Crystal  Space group  System  Theory  Surface energy γ [J m⁻²]
Ge3SiC4  Cm  (010) surface, 13.0 Å film  MACE-MPA-0 (machine-learned potential)  0.6